Calculated properties

Formula	Space group	Theory	Raman efficiency of the most intense line above 50 cm⁻¹ [10⁻⁹ per cm and steradian]	Total Raman scattering efficiency above 50 cm⁻¹ (excluding LO modes) [10⁻⁹ per cm and steradian]	Area of the strongest Raman peak normalized to the total area above 50 cm⁻¹ (LO phonons omitted) [%]
silicon disulfide (SiS$_2$)	P3$_1$21, No. 152	perturbation theory for the Raman spectrum (r2SCAN, on rev-vdW-DF2's modes)	1846.5	3241.1	57